* MoOCl₄ on Si-precovered Mo(110) (10.7 Si/nm²), A = 1.12 nm²: RPBE//rev-vdW-DF2 (remark: the same calculation in rev-vdW-DF2 missed its lab check on clean surfaces; the surface itself rearranges; an adsorbed state may be short-lived; it may split as it lands; a ligand has nearly left the adsorbed molecule; the clean surface was searched harder than the layer) coverage-induced change in adsorption energy from the clean surface (positive if weaker) 2.57 eV
* C interstitial at the asymmetric Σ27 (1 4̄ 1)/(1̄1 4̄ 5) grain boundary in fcc Ir (35.4° misorientation), ML-potential energy ranking 18 of 148 (1 = lowest energy), solute loading 1.06 atoms per nm²: DFT (PBEsol) (remark: not checked against measurements) energy of segregation from the most favorable bulk Ir site (negative for exothermic segregation) -1.60 eV